Relaxed structures from a DFT study of the reaction SnH2* → SnH* + H* (decomposition of an adsorbed fragment; the group's H moves to a surface Ge atom that is two bonds from its site) bridging the two atoms of one dimer (Ge and Ge) on otherwise clean Si(001)-2×1, with its top layer of Ge

They can include metastable forms, forms that only their symmetry keeps from distorting, and reference structures, such as a clean host or a free molecule. Many lattices were held, and may come from another functional. Learned potentials proposed many of the starting structures, and made any amorphous part.

A slab (16 Ge, 34 H, 96 Si and 1 Sn atoms), relaxed in r2SCAN+rVV10 with the first 64 atoms held:
147
Lattice="15.3748 0 0 0 15.3748 0 0 0 25" pbc="T T F"
H 1.922 0.789 6
H 5.766 0.789 6
H 9.609 0.789 6
H 13.453 0.789 6
H 1.922 3.055 6
H 5.766 3.055 6
H 9.609 3.055 6
H 13.453 3.055 6
H 1.922 4.633 6
H 5.766 4.633 6
H 9.609 4.633 6
H 13.453 4.633 6
H 1.922 6.899 6
H 5.766 6.899 6
H 9.609 6.899 6
H 13.453 6.899 6
H 1.922 8.476 6
H 5.766 8.476 6
H 9.609 8.476 6
H 13.453 8.476 6
H 1.922 10.742 6
H 5.766 10.742 6
H 9.609 10.742 6
H 13.453 10.742 6
H 1.922 12.32 6
H 5.766 12.32 6
H 9.609 12.32 6
H 13.453 12.32 6
H 1.922 14.586 6
H 5.766 14.586 6
H 9.609 14.586 6
H 13.453 14.586 6
Si 1.922 1.922 6.968
Si 5.766 1.922 6.968
Si 9.609 1.922 6.968
Si 13.453 1.922 6.968
Si 1.922 5.766 6.968
Si 5.766 5.766 6.968
Si 9.609 5.766 6.968
Si 13.453 5.766 6.968
Si 1.922 9.609 6.968
Si 5.766 9.609 6.968
Si 9.609 9.609 6.968
Si 13.453 9.609 6.968
Si 1.922 13.453 6.968
Si 5.766 13.453 6.968
Si 9.609 13.453 6.968
Si 13.453 13.453 6.968
Si 0 1.922 8.327
Si 3.844 1.922 8.327
Si 7.687 1.922 8.327
Si 11.531 1.922 8.327
Si 0 5.766 8.327
Si 3.844 5.766 8.327
Si 7.687 5.766 8.327
Si 11.531 5.766 8.327
Si 0 9.609 8.327
Si 3.844 9.609 8.327
Si 7.687 9.609 8.327
Si 11.531 9.609 8.327
Si 0 13.453 8.327
Si 3.844 13.453 8.327
Si 7.687 13.453 8.327
Si 11.531 13.453 8.327
Si 3.863 -0.001 9.68
Si 7.645 0.001 9.685
Si 15.33 -0.001 9.68
Si 3.893 3.844 9.684
Si 7.659 3.842 9.678
Si 11.564 3.846 9.684
Si 15.36 3.842 9.68
Si 3.859 7.686 9.683
Si 7.633 7.69 9.683
Si 11.541 7.688 9.68
Si 15.328 7.689 9.677
Si 3.895 11.531 9.681
Si 7.68 11.532 9.685
Si 11.579 11.531 9.686
Si 15.358 11.53 9.686
Si 11.55 15.373 9.677
Si 1.905 -0.001 10.955
Si 9.602 0.001 10.96
Si 1.941 3.844 10.96
Si 9.61 3.849 10.962
Si 1.898 7.688 10.958
Si 9.585 7.705 10.959
Si 1.946 11.53 10.959
Si 9.635 11.531 10.975
Si 5.746 -0.001 11.114
Si 5.784 3.845 11.124
Si 13.468 3.839 11.103
Si 5.74 7.685 11.121
Si 13.432 7.696 11.102
Si 5.79 11.531 11.111
Si 13.472 11.526 11.123
Si 13.433 15.362 11.109
Si 1.928 1.919 12.29
Si 9.58 1.924 12.282
Si 1.91 5.767 12.293
Si 9.486 5.783 12.266
Si 1.923 9.608 12.295
Si 9.62 9.612 12.311
Si 1.924 13.454 12.291
Si 9.606 13.46 12.305
Si 5.776 1.915 12.511
Si 13.479 1.914 12.493
Si 5.767 5.77 12.525
Si 13.472 5.766 12.479
Si 5.771 9.612 12.504
Si 13.448 9.601 12.52
Si 13.451 13.45 12.518
Si 5.768 13.451 12.507
Si 11.404 5.734 13.614
Si 11.47 1.918 13.742
Si 0.084 1.785 13.785
Si 7.779 1.822 13.774
Si 3.777 2.05 13.78
Si 3.761 5.641 13.779
Si 0.066 5.895 13.794
Si 7.745 5.882 13.83
Si 0.073 9.477 13.785
Si 7.76 9.465 13.784
Si 3.776 9.738 13.783
Si 11.452 9.694 13.799
Si 3.773 13.326 13.782
Si 11.458 13.294 13.802
Si 0.077 13.578 13.783
Si 7.757 13.569 13.793
Ge 2.912 0.001 14.596
Ge 0.935 3.841 14.592
Ge 2.907 7.691 14.598
Ge 0.939 11.527 14.593
Ge 8.622 11.512 14.591
Ge 10.524 15.3 14.647
Ge 10.659 7.688 14.814
Ge 8.244 3.837 14.957
Ge 10.761 3.836 14.953
Ge 8.138 0.01 15.397
Ge 3.317 3.845 15.391
Ge 0.519 7.689 15.405
Ge 8.157 7.692 15.442
Ge 3.321 11.532 15.393
Ge 11.007 11.495 15.401
Ge 0.526 15.369 15.401
H 7.819 3.802 16.435
Sn 11.282 5.8 16.729
H 9.624 5.734 17.342

A slab (16 Ge, 36 H, 96 Si and 1 Sn atoms), relaxed in r2SCAN+rVV10 with the first 64 atoms held:
149
Lattice="15.3748 0 0 0 15.3748 0 0 0 25" pbc="T T F"
H 1.922 0.789 6
H 5.766 0.789 6
H 9.609 0.789 6
H 13.453 0.789 6
H 1.922 3.055 6
H 5.766 3.055 6
H 9.609 3.055 6
H 13.453 3.055 6
H 1.922 4.633 6
H 5.766 4.633 6
H 9.609 4.633 6
H 13.453 4.633 6
H 1.922 6.899 6
H 5.766 6.899 6
H 9.609 6.899 6
H 13.453 6.899 6
H 1.922 8.476 6
H 5.766 8.476 6
H 9.609 8.476 6
H 13.453 8.476 6
H 1.922 10.742 6
H 5.766 10.742 6
H 9.609 10.742 6
H 13.453 10.742 6
H 1.922 12.32 6
H 5.766 12.32 6
H 9.609 12.32 6
H 13.453 12.32 6
H 1.922 14.586 6
H 5.766 14.586 6
H 9.609 14.586 6
H 13.453 14.586 6
Si 1.922 1.922 6.968
Si 5.766 1.922 6.968
Si 9.609 1.922 6.968
Si 13.453 1.922 6.968
Si 1.922 5.766 6.968
Si 5.766 5.766 6.968
Si 9.609 5.766 6.968
Si 13.453 5.766 6.968
Si 1.922 9.609 6.968
Si 5.766 9.609 6.968
Si 9.609 9.609 6.968
Si 13.453 9.609 6.968
Si 1.922 13.453 6.968
Si 5.766 13.453 6.968
Si 9.609 13.453 6.968
Si 13.453 13.453 6.968
Si 0 1.922 8.327
Si 3.844 1.922 8.327
Si 7.687 1.922 8.327
Si 11.531 1.922 8.327
Si 0 5.766 8.327
Si 3.844 5.766 8.327
Si 7.687 5.766 8.327
Si 11.531 5.766 8.327
Si 0 9.609 8.327
Si 3.844 9.609 8.327
Si 7.687 9.609 8.327
Si 11.531 9.609 8.327
Si 0 13.453 8.327
Si 3.844 13.453 8.327
Si 7.687 13.453 8.327
Si 11.531 13.453 8.327
Si 3.872 0.001 9.687
Si 7.658 0.005 9.698
Si 11.547 -0.001 9.687
Si 15.328 0.002 9.687
Si 3.888 3.841 9.681
Si 7.653 3.831 9.665
Si 11.571 3.84 9.676
Si 15.359 3.839 9.678
Si 3.855 7.689 9.683
Si 7.628 7.699 9.668
Si 11.548 7.692 9.673
Si 15.327 7.694 9.676
Si 3.898 11.532 9.682
Si 7.689 11.528 9.692
Si 11.58 11.53 9.692
Si 15.355 11.529 9.691
Si 9.605 3.813 10.925
Si 9.579 7.714 10.924
Si 1.908 0.001 10.958
Si 9.611 0.012 10.996
Si 1.939 3.845 10.96
Si 1.896 7.688 10.96
Si 1.947 11.532 10.958
Si 9.643 11.516 10.995
Si 5.759 0.006 11.13
Si 13.428 0.002 11.124
Si 5.781 3.831 11.112
Si 13.47 3.836 11.101
Si 5.743 7.689 11.112
Si 13.436 7.706 11.102
Si 5.797 11.535 11.115
Si 13.468 11.524 11.137
Si 9.525 5.764 12.156
Si 1.933 1.923 12.293
Si 9.618 1.941 12.332
Si 1.899 5.766 12.296
Si 1.928 9.611 12.294
Si 9.672 9.584 12.329
Si 9.622 13.45 12.32
Si 1.928 13.454 12.291
Si 5.798 1.923 12.537
Si 13.462 1.929 12.522
Si 5.74 5.761 12.492
Si 13.448 5.769 12.453
Si 5.766 9.611 12.507
Si 13.438 9.602 12.547
Si 5.778 13.452 12.52
Si 13.455 13.456 12.523
Si 11.362 5.772 13.527
Si 7.766 5.757 13.702
Si 0.085 1.79 13.784
Si 7.81 1.846 13.816
Si 11.484 2.007 13.842
Si 3.783 2.056 13.785
Si 3.754 5.638 13.778
Si 0.041 5.891 13.783
Si 0.078 9.478 13.785
Si 7.782 9.569 13.759
Si 3.773 9.739 13.791
Si 3.775 13.329 13.785
Si 11.467 13.327 13.817
Si 0.083 13.581 13.786
Si 7.77 13.584 13.814
Si 11.459 9.661 13.88
Ge 2.914 0.007 14.595
Ge 0.925 3.848 14.594
Ge 2.9 7.688 14.594
Ge 0.941 11.528 14.597
Ge 8.693 11.569 14.647
Ge 10.555 15.349 14.662
Ge 8.347 3.851 14.997
Ge 8.409 7.636 15.013
Ge 10.912 7.58 15.022
Ge 10.845 4.006 15.057
Ge 0.53 -0.001 15.401
Ge 8.173 0.02 15.412
Ge 3.312 3.849 15.395
Ge 0.515 7.683 15.395
Ge 3.324 11.536 15.399
Ge 11.066 11.521 15.434
H 7.794 3.921 16.433
H 7.81 7.624 16.429
Sn 11.669 5.798 16.893
H 13.376 5.746 17.129
H 10.907 5.789 18.438

A slab (16 Ge, 34 H, 96 Si and 1 Sn atoms), relaxed in r2SCAN+rVV10 with the first 64 atoms held:
147
Lattice="15.3748 0 0 0 15.3748 0 0 0 25" pbc="T T F"
H 1.922 0.789 6
H 5.766 0.789 6
H 9.609 0.789 6
H 13.453 0.789 6
H 1.922 3.055 6
H 5.766 3.055 6
H 9.609 3.055 6
H 13.453 3.055 6
H 1.922 4.633 6
H 5.766 4.633 6
H 9.609 4.633 6
H 13.453 4.633 6
H 1.922 6.899 6
H 5.766 6.899 6
H 9.609 6.899 6
H 13.453 6.899 6
H 1.922 8.476 6
H 5.766 8.476 6
H 9.609 8.476 6
H 13.453 8.476 6
H 1.922 10.742 6
H 5.766 10.742 6
H 9.609 10.742 6
H 13.453 10.742 6
H 1.922 12.32 6
H 5.766 12.32 6
H 9.609 12.32 6
H 13.453 12.32 6
H 1.922 14.586 6
H 5.766 14.586 6
H 9.609 14.586 6
H 13.453 14.586 6
Si 1.922 1.922 6.968
Si 5.766 1.922 6.968
Si 9.609 1.922 6.968
Si 13.453 1.922 6.968
Si 1.922 5.766 6.968
Si 5.766 5.766 6.968
Si 9.609 5.766 6.968
Si 13.453 5.766 6.968
Si 1.922 9.609 6.968
Si 5.766 9.609 6.968
Si 9.609 9.609 6.968
Si 13.453 9.609 6.968
Si 1.922 13.453 6.968
Si 5.766 13.453 6.968
Si 9.609 13.453 6.968
Si 13.453 13.453 6.968
Si 0 1.922 8.327
Si 3.844 1.922 8.327
Si 7.687 1.922 8.327
Si 11.531 1.922 8.327
Si 0 5.766 8.327
Si 3.844 5.766 8.327
Si 7.687 5.766 8.327
Si 11.531 5.766 8.327
Si 0 9.609 8.327
Si 3.844 9.609 8.327
Si 7.687 9.609 8.327
Si 11.531 9.609 8.327
Si 0 13.453 8.327
Si 3.844 13.453 8.327
Si 7.687 13.453 8.327
Si 11.531 13.453 8.327
Si 3.869 0.001 9.688
Si 7.653 0.003 9.697
Si 15.326 0.002 9.685
Si 3.885 3.841 9.681
Si 7.655 3.834 9.669
Si 11.574 3.842 9.678
Si 15.357 3.841 9.68
Si 3.856 7.689 9.682
Si 7.638 7.696 9.673
Si 11.555 7.691 9.673
Si 15.328 7.692 9.677
Si 3.89 11.533 9.68
Si 7.68 11.529 9.687
Si 11.576 11.528 9.69
Si 15.352 11.53 9.686
Si 11.545 15.372 9.688
Si 9.608 3.806 10.932
Si 9.592 7.698 10.935
Si 1.905 0.003 10.958
Si 9.603 0.005 10.993
Si 1.938 3.846 10.961
Si 1.898 7.689 10.96
Si 1.941 11.533 10.957
Si 9.629 11.52 10.985
Si 5.756 0.009 11.131
Si 13.428 0.004 11.121
Si 5.778 3.829 11.112
Si 13.471 3.84 11.107
Si 5.748 7.688 11.106
Si 13.439 7.699 11.108
Si 5.788 11.545 11.109
Si 13.469 11.529 11.129
Si 9.579 5.753 12.19
Si 1.928 1.924 12.295
Si 9.608 1.927 12.328
Si 1.902 5.768 12.296
Si 1.925 9.612 12.292
Si 9.688 9.582 12.32
Si 9.62 13.445 12.321
Si 1.925 13.455 12.291
Si 5.793 1.925 12.541
Si 13.454 1.929 12.519
Si 5.729 5.765 12.486
Si 13.443 5.767 12.476
Si 5.738 9.616 12.489
Si 13.447 9.608 12.531
Si 5.772 13.455 12.523
Si 13.455 13.458 12.517
Si 11.388 5.748 13.62
Si 7.753 5.693 13.702
Si 7.747 9.646 13.749
Si 0.078 1.792 13.783
Si 7.804 1.859 13.815
Si 11.475 2.047 13.825
Si 3.777 2.057 13.787
Si 3.752 5.636 13.783
Si 0.046 5.89 13.783
Si 0.078 9.48 13.782
Si 3.763 9.744 13.793
Si 3.769 13.33 13.786
Si 11.468 13.339 13.81
Si 0.079 13.581 13.785
Si 7.762 13.606 13.818
Si 11.476 9.652 13.857
Ge 2.908 0.008 14.595
Ge 10.575 0.003 14.644
Ge 0.921 3.847 14.6
Ge 2.9 7.688 14.595
Ge 8.698 7.662 14.604
Ge 0.938 11.529 14.597
Ge 8.736 11.614 14.643
Ge 8.416 3.827 15.032
Ge 11.102 7.616 15.139
Ge 10.917 3.969 15.179
Ge 0.525 0 15.399
Ge 8.192 0.035 15.406
Ge 3.31 3.847 15.401
Ge 0.512 7.682 15.393
Ge 3.321 11.54 15.405
Ge 11.105 11.517 15.419
H 7.772 3.911 16.427
Sn 12.028 5.727 17.04
H 10.505 5.781 17.948

A slab (16 Ge, 34 H, 96 Si and 1 Sn atoms), relaxed in r2SCAN+rVV10 with the first 64 atoms held:
147
Lattice="15.3748 0 0 0 15.3748 0 0 0 25" pbc="T T F"
H 1.922 0.789 6
H 5.766 0.789 6
H 9.609 0.789 6
H 13.453 0.789 6
H 1.922 3.055 6
H 5.766 3.055 6
H 9.609 3.055 6
H 13.453 3.055 6
H 1.922 4.633 6
H 5.766 4.633 6
H 9.609 4.633 6
H 13.453 4.633 6
H 1.922 6.899 6
H 5.766 6.899 6
H 9.609 6.899 6
H 13.453 6.899 6
H 1.922 8.476 6
H 5.766 8.476 6
H 9.609 8.476 6
H 13.453 8.476 6
H 1.922 10.742 6
H 5.766 10.742 6
H 9.609 10.742 6
H 13.453 10.742 6
H 1.922 12.32 6
H 5.766 12.32 6
H 9.609 12.32 6
H 13.453 12.32 6
H 1.922 14.586 6
H 5.766 14.586 6
H 9.609 14.586 6
H 13.453 14.586 6
Si 1.922 1.922 6.968
Si 5.766 1.922 6.968
Si 9.609 1.922 6.968
Si 13.453 1.922 6.968
Si 1.922 5.766 6.968
Si 5.766 5.766 6.968
Si 9.609 5.766 6.968
Si 13.453 5.766 6.968
Si 1.922 9.609 6.968
Si 5.766 9.609 6.968
Si 9.609 9.609 6.968
Si 13.453 9.609 6.968
Si 1.922 13.453 6.968
Si 5.766 13.453 6.968
Si 9.609 13.453 6.968
Si 13.453 13.453 6.968
Si 0 1.922 8.327
Si 3.844 1.922 8.327
Si 7.687 1.922 8.327
Si 11.531 1.922 8.327
Si 0 5.766 8.327
Si 3.844 5.766 8.327
Si 7.687 5.766 8.327
Si 11.531 5.766 8.327
Si 0 9.609 8.327
Si 3.844 9.609 8.327
Si 7.687 9.609 8.327
Si 11.531 9.609 8.327
Si 0 13.453 8.327
Si 3.844 13.453 8.327
Si 7.687 13.453 8.327
Si 11.531 13.453 8.327
Si 3.869 0 9.686
Si 7.652 0.002 9.693
Si 15.327 0 9.683
Si 3.889 3.842 9.682
Si 7.656 3.835 9.671
Si 11.57 3.842 9.678
Si 15.359 3.84 9.677
Si 3.856 7.688 9.684
Si 7.634 7.695 9.677
Si 11.543 7.691 9.679
Si 15.326 7.692 9.677
Si 3.893 11.532 9.681
Si 7.684 11.529 9.689
Si 11.576 11.53 9.688
Si 15.355 11.53 9.687
Si 11.546 15.373 9.683
Si 9.609 3.821 10.94
Si 1.906 0 10.956
Si 9.605 0.005 10.983
Si 1.939 3.844 10.959
Si 1.896 7.688 10.96
Si 9.582 7.71 10.951
Si 1.944 11.531 10.957
Si 9.637 11.52 10.988
Si 5.755 0.004 11.126
Si 5.781 3.833 11.117
Si 13.472 3.836 11.099
Si 5.743 7.688 11.114
Si 13.434 7.704 11.105
Si 5.791 11.538 11.111
Si 13.469 11.529 11.127
Si 13.429 15.371 11.115
Si 9.528 5.763 12.206
Si 1.929 1.921 12.291
Si 9.599 1.929 12.314
Si 1.901 5.766 12.295
Si 1.922 9.61 12.293
Si 9.66 9.597 12.334
Si 1.925 13.453 12.291
Si 9.615 13.452 12.314
Si 5.79 1.92 12.533
Si 13.465 1.922 12.508
Si 5.739 5.764 12.502
Si 13.457 5.765 12.462
Si 5.75 9.615 12.501
Si 13.442 9.61 12.533
Si 5.774 13.452 12.518
Si 13.451 13.456 12.519
Si 11.391 5.758 13.575
Si 7.751 5.751 13.741
Si 0.082 1.789 13.781
Si 7.798 1.835 13.807
Si 11.477 1.989 13.8
Si 3.778 2.054 13.783
Si 3.751 5.637 13.78
Si 0.048 5.893 13.786
Si 0.074 9.481 13.783
Si 7.754 9.585 13.764
Si 3.765 9.741 13.79
Si 3.773 13.328 13.784
Si 11.461 13.326 13.81
Si 0.078 13.58 13.783
Si 7.766 13.587 13.808
Si 11.467 9.687 13.851
Ge 2.911 0.005 14.593
Ge 0.923 3.846 14.595
Ge 2.9 7.689 14.596
Ge 0.939 11.53 14.596
Ge 8.68 11.573 14.649
Ge 10.547 15.345 14.655
Ge 8.34 3.825 15.008
Ge 10.849 3.94 15.044
Ge 10.96 7.631 14.996
Ge 8.449 7.662 14.99
Ge 8.162 0.018 15.414
Ge 3.31 3.846 15.395
Ge 0.512 7.686 15.394
Ge 3.321 11.537 15.4
Ge 11.065 11.524 15.429
Ge 0.527 15.373 15.397
H 7.81 3.876 16.45
Sn 11.607 5.789 16.941
H 10.058 5.817 17.789

A slab (16 Ge, 34 H, 96 Si and 1 Sn atoms), relaxed in r2SCAN+rVV10 with the first 64 atoms held:
147
Lattice="15.3748 0 0 0 15.3748 0 0 0 25" pbc="T T F"
H 1.922 0.789 6
H 5.766 0.789 6
H 9.609 0.789 6
H 13.453 0.789 6
H 1.922 3.055 6
H 5.766 3.055 6
H 9.609 3.055 6
H 13.453 3.055 6
H 1.922 4.633 6
H 5.766 4.633 6
H 9.609 4.633 6
H 13.453 4.633 6
H 1.922 6.899 6
H 5.766 6.899 6
H 9.609 6.899 6
H 13.453 6.899 6
H 1.922 8.476 6
H 5.766 8.476 6
H 9.609 8.476 6
H 13.453 8.476 6
H 1.922 10.742 6
H 5.766 10.742 6
H 9.609 10.742 6
H 13.453 10.742 6
H 1.922 12.32 6
H 5.766 12.32 6
H 9.609 12.32 6
H 13.453 12.32 6
H 1.922 14.586 6
H 5.766 14.586 6
H 9.609 14.586 6
H 13.453 14.586 6
Si 1.922 1.922 6.968
Si 5.766 1.922 6.968
Si 9.609 1.922 6.968
Si 13.453 1.922 6.968
Si 1.922 5.766 6.968
Si 5.766 5.766 6.968
Si 9.609 5.766 6.968
Si 13.453 5.766 6.968
Si 1.922 9.609 6.968
Si 5.766 9.609 6.968
Si 9.609 9.609 6.968
Si 13.453 9.609 6.968
Si 1.922 13.453 6.968
Si 5.766 13.453 6.968
Si 9.609 13.453 6.968
Si 13.453 13.453 6.968
Si 0 1.922 8.327
Si 3.844 1.922 8.327
Si 7.687 1.922 8.327
Si 11.531 1.922 8.327
Si 0 5.766 8.327
Si 3.844 5.766 8.327
Si 7.687 5.766 8.327
Si 11.531 5.766 8.327
Si 0 9.609 8.327
Si 3.844 9.609 8.327
Si 7.687 9.609 8.327
Si 11.531 9.609 8.327
Si 0 13.453 8.327
Si 3.844 13.453 8.327
Si 7.687 13.453 8.327
Si 11.531 13.453 8.327
Si 3.863 -0.001 9.683
Si 7.64 -0.001 9.684
Si 15.328 -0.001 9.679
Si 3.893 3.842 9.679
Si 7.673 3.844 9.683
Si 11.57 3.844 9.684
Si 15.361 3.842 9.679
Si 3.862 7.688 9.681
Si 7.653 7.687 9.689
Si 11.546 7.688 9.683
Si 15.327 7.689 9.68
Si 3.89 11.533 9.678
Si 7.674 11.531 9.682
Si 11.574 11.53 9.687
Si 15.358 11.533 9.681
Si 11.544 15.373 9.681
Si 1.902 -0.001 10.956
Si 1.944 3.843 10.956
Si 9.625 3.843 10.974
Si 1.902 7.689 10.956
Si 9.602 7.681 10.983
Si 1.942 11.532 10.956
Si 9.624 11.522 10.973
Si 9.591 15.371 10.964
Si 5.746 0 11.12
Si 5.785 3.833 11.111
Si 13.472 3.843 11.104
Si 5.751 7.687 11.111
Si 13.433 7.7 11.112
Si 5.784 11.54 11.104
Si 13.475 11.536 11.113
Si 13.432 15.37 11.106
Si 1.923 1.921 12.291
Si 9.567 1.917 12.291
Si 1.924 5.766 12.288
Si 9.603 5.762 12.317
Si 1.92 9.61 12.29
Si 9.638 9.597 12.316
Si 9.609 13.448 12.305
Si 1.922 13.453 12.29
Si 5.777 1.916 12.52
Si 13.468 1.919 12.492
Si 5.757 5.761 12.495
Si 13.469 5.765 12.488
Si 5.75 9.62 12.49
Si 13.444 9.623 12.513
Si 5.769 13.45 12.513
Si 13.452 13.457 12.509
Si 11.459 1.961 13.738
Si 0.077 1.791 13.784
Si 7.774 1.823 13.795
Si 3.773 2.05 13.779
Si 3.77 5.637 13.779
Si 7.752 5.766 13.761
Si 11.478 5.769 13.755
Si 0.077 5.896 13.777
Si 0.069 9.484 13.777
Si 7.746 9.578 13.757
Si 3.766 9.742 13.782
Si 11.456 9.727 13.799
Si 3.77 13.326 13.782
Si 11.462 13.314 13.796
Si 0.074 13.581 13.781
Si 7.761 13.581 13.801
Ge 2.906 0.002 14.592
Ge 0.936 3.845 14.59
Ge 2.907 7.689 14.59
Ge 0.937 11.531 14.593
Ge 8.679 11.569 14.646
Ge 10.545 15.336 14.611
Ge 8.28 3.811 15.005
Ge 10.789 3.86 15.013
Ge 11.006 7.722 14.994
Ge 8.246 7.673 15.094
Ge 8.167 0.012 15.4
Ge 3.319 3.844 15.392
Ge 0.521 7.69 15.39
Ge 3.32 11.534 15.398
Ge 11.06 11.525 15.423
Ge 0.523 15.372 15.397
H 7.78 3.838 16.458
Sn 9.69 7.611 17.343
H 9.634 9.39 17.355

A slab (16 Ge, 34 H, 96 Si and 1 Sn atoms), relaxed in r2SCAN+rVV10 with the first 64 atoms held:
147
Lattice="15.3748 0 0 0 15.3748 0 0 0 25" pbc="T T F"
H 1.922 0.789 6
H 5.766 0.789 6
H 9.609 0.789 6
H 13.453 0.789 6
H 1.922 3.055 6
H 5.766 3.055 6
H 9.609 3.055 6
H 13.453 3.055 6
H 1.922 4.633 6
H 5.766 4.633 6
H 9.609 4.633 6
H 13.453 4.633 6
H 1.922 6.899 6
H 5.766 6.899 6
H 9.609 6.899 6
H 13.453 6.899 6
H 1.922 8.476 6
H 5.766 8.476 6
H 9.609 8.476 6
H 13.453 8.476 6
H 1.922 10.742 6
H 5.766 10.742 6
H 9.609 10.742 6
H 13.453 10.742 6
H 1.922 12.32 6
H 5.766 12.32 6
H 9.609 12.32 6
H 13.453 12.32 6
H 1.922 14.586 6
H 5.766 14.586 6
H 9.609 14.586 6
H 13.453 14.586 6
Si 1.922 1.922 6.968
Si 5.766 1.922 6.968
Si 9.609 1.922 6.968
Si 13.453 1.922 6.968
Si 1.922 5.766 6.968
Si 5.766 5.766 6.968
Si 9.609 5.766 6.968
Si 13.453 5.766 6.968
Si 1.922 9.609 6.968
Si 5.766 9.609 6.968
Si 9.609 9.609 6.968
Si 13.453 9.609 6.968
Si 1.922 13.453 6.968
Si 5.766 13.453 6.968
Si 9.609 13.453 6.968
Si 13.453 13.453 6.968
Si 0 1.922 8.327
Si 3.844 1.922 8.327
Si 7.687 1.922 8.327
Si 11.531 1.922 8.327
Si 0 5.766 8.327
Si 3.844 5.766 8.327
Si 7.687 5.766 8.327
Si 11.531 5.766 8.327
Si 0 9.609 8.327
Si 3.844 9.609 8.327
Si 7.687 9.609 8.327
Si 11.531 9.609 8.327
Si 0 13.453 8.327
Si 3.844 13.453 8.327
Si 7.687 13.453 8.327
Si 11.531 13.453 8.327
Si 3.866 0 9.684
Si 7.644 -0.001 9.686
Si 11.549 -0.001 9.679
Si 3.89 3.841 9.678
Si 7.668 3.843 9.679
Si 11.569 3.845 9.686
Si 15.358 3.843 9.68
Si 3.86 7.688 9.682
Si 7.651 7.687 9.689
Si 11.547 7.688 9.684
Si 15.325 7.689 9.681
Si 3.889 11.533 9.677
Si 7.678 11.532 9.682
Si 11.579 11.53 9.685
Si 15.358 11.531 9.682
Si 15.333 15.373 9.677
Si 1.906 -0.001 10.957
Si 1.942 3.843 10.957
Si 9.615 3.853 10.968
Si 1.9 7.688 10.958
Si 9.599 7.689 10.98
Si 1.943 11.531 10.956
Si 9.631 11.523 10.97
Si 9.595 15.372 10.965
Si 5.751 0 11.123
Si 5.782 3.832 11.107
Si 13.471 3.843 11.109
Si 5.749 7.687 11.111
Si 13.433 7.695 11.115
Si 5.785 11.541 11.101
Si 13.475 11.528 11.117
Si 13.439 15.364 11.102
Si 1.928 1.921 12.291
Si 9.588 1.926 12.283
Si 1.922 5.765 12.29
Si 9.62 5.772 12.312
Si 1.918 9.61 12.292
Si 9.642 9.601 12.318
Si 9.616 13.448 12.304
Si 1.926 13.452 12.29
Si 5.779 1.92 12.521
Si 13.477 1.91 12.486
Si 5.75 5.757 12.489
Si 13.463 5.763 12.497
Si 5.746 9.622 12.487
Si 13.438 9.615 12.52
Si 5.771 13.447 12.514
Si 13.457 13.452 12.507
Si 11.469 1.935 13.728
Si 7.747 5.766 13.747
Si 7.742 9.582 13.749
Si 0.082 1.788 13.782
Si 7.784 1.822 13.788
Si 3.776 2.052 13.782
Si 3.768 5.636 13.781
Si 11.469 5.763 13.763
Si 0.075 5.893 13.781
Si 0.067 9.48 13.78
Si 3.766 9.744 13.782
Si 11.45 9.695 13.813
Si 3.772 13.324 13.783
Si 11.472 13.29 13.797
Si 0.078 13.578 13.78
Si 7.767 13.564 13.796
Ge 2.911 0.002 14.593
Ge 0.937 3.843 14.592
Ge 2.909 7.689 14.591
Ge 0.936 11.527 14.593
Ge 8.685 11.556 14.649
Ge 10.555 15.307 14.607
Ge 8.361 3.817 14.966
Ge 10.856 3.837 15.024
Ge 10.998 7.703 15.042
Ge 8.228 7.672 15.07
Ge 8.177 0.003 15.381
Ge 3.32 3.844 15.396
Ge 0.524 7.688 15.392
Ge 3.319 11.534 15.399
Ge 11.067 11.503 15.429
Ge 0.528 15.37 15.396
H 11.406 3.798 16.456
Sn 9.64 7.579 17.351
H 9.612 9.358 17.351
